compound  space group  theory  lowest zone-center optical phonon frequency (negative if imaginary) [1/cm]
InAl5As3Sb3  P3m1  PET-OMAD-S (machine-learned potential)  31.49